DFT results

Q: What does r2SCAN give for NbMg2N3 [C2/c, no. 15]?
A: The elongation of the Wulff polyhedron is 1.06, the flatness of the equilibrium crystal shape is 1.43, the relative area of the most exposed facet family in the Wulff construction is 35 %, the mean surface energy of the equilibrium morphology is 1.377 J/m2, the energy of formation for a particle 5 nanometres in size is -1.097 eV atom⁻¹ and the sphericity of the Wulff shape is 0.87.

Task: estimate the r2SCAN result for Np2Ni3Si [P63/mmc].
Answer: elongation of the Wulff polyhedron 1 and flatness of the equilibrium crystal shape 1

Task: estimate the r2SCAN result for CoLaGe [P4/nmm, no. 129].
Answer: elongation of the Wulff polyhedron 1, flatness of the equilibrium crystal shape 2.35, mean surface energy of the equilibrium morphology 0.754 J/m2 and energy of formation for a particle 5 nanometres in size -0.446 eV atom⁻¹

Q: What does r2SCAN give for CrNb2B2 [P4/mbm, no. 127]?
A: The elongation of the Wulff polyhedron is 1.01, the flatness of the equilibrium crystal shape is 1, the relative area of the most exposed facet family in the Wulff construction is 32.8 %, the mean surface energy of the equilibrium morphology is 3.28 J/m2, the energy of formation for a particle 5 nanometres in size is -0.367 eV atom⁻¹ and the sphericity of the Wulff shape is 0.97.

Q: What does r2SCAN give for T2-phase Ta5GeB2?
A: The elongation of the Wulff polyhedron is 1, the flatness of the equilibrium crystal shape is 1.1, the relative area of the most exposed facet family in the Wulff construction is 33 %, the mean surface energy of the equilibrium morphology is 3.001 J/m2, the energy of formation for a particle 5 nanometres in size is -0.332 eV atom⁻¹ and the sphericity of the Wulff shape is 0.98.

Task: estimate the r2SCAN result for Sc2GeSe [R-3m, no. 166].
Answer: elongation of the Wulff polyhedron 1.01, flatness of the equilibrium crystal shape 1, relative area of the most exposed facet family in the Wulff construction 98 %, mean surface energy of the equilibrium morphology 0.738 J/m2, energy of formation for a particle 5 nanometres in size -1.282 eV atom⁻¹ and sphericity of the Wulff shape 0.81

Q: What does r2SCAN+rVV10 give for SrMg5Pt2 [Immm]?
A: The elongation of the Wulff polyhedron is 1.01, the flatness of the equilibrium crystal shape is 1.007, the relative area of the most exposed facet family in the Wulff construction is 24 %, the mean surface energy of the equilibrium morphology is 0.97 J/m2, the energy of formation for a particle 5 nanometres in size is -0.412 eV atom⁻¹ and the sphericity of the Wulff shape is 0.96.

Task: estimate the r2SCAN+rVV10 result for AlInSb2 [P-4m2, no. 115].
Answer: elongation of the Wulff polyhedron 1.01, flatness of the equilibrium crystal shape 1, relative area of the most exposed facet family in the Wulff construction 58 %, mean surface energy of the equilibrium morphology 0.662 J/m2, energy of formation for a particle 5 nanometres in size -0.045 eV atom⁻¹ and sphericity of the Wulff shape 0.94

Q: What does r2SCAN give for kagome SnFe?
A: The elongation of the Wulff polyhedron is 1.05, the flatness of the equilibrium crystal shape is 1, the relative area of the most exposed facet family in the Wulff construction is 43 %, the mean surface energy of the equilibrium morphology is 1.068 J/m2, the energy of formation for a particle 5 nanometres in size is 0.226 eV atom⁻¹ and the sphericity of the Wulff shape is 0.93.

Q: What does r2SCAN+rVV10 give for Ag2BeSiS4 [I-4]?
A: The elongation of the Wulff polyhedron is 1.08, the flatness of the equilibrium crystal shape is 1, the relative area of the most exposed facet family in the Wulff construction is 57 %, the mean surface energy of the equilibrium morphology is 0.67 J/m2, the energy of formation for a particle 5 nanometres in size is -0.560 eV atom⁻¹ and the sphericity of the Wulff shape is 0.94.

Task: estimate the r2SCAN+rVV10 result for SnV2O7 [Pa-3].
Answer: elongation of the Wulff polyhedron 1, flatness of the equilibrium crystal shape 1, relative area of the most exposed facet family in the Wulff construction 100 %, mean surface energy of the equilibrium morphology 0.66 J/m2, energy of formation for a particle 5 nanometres in size -2.204 eV atom⁻¹ and sphericity of the Wulff shape 0.806

Q: What does r2SCAN give for Ta2S3 [P2_1/m, no. 11]?
A: The elongation of the Wulff polyhedron is 1.01, the flatness of the equilibrium crystal shape is 3.04, the relative area of the most exposed facet family in the Wulff construction is 61 %, the mean surface energy of the equilibrium morphology is 0.45 J/m2, the energy of formation for a particle 5 nanometres in size is -1.066 eV atom⁻¹ and the sphericity of the Wulff shape is 0.71.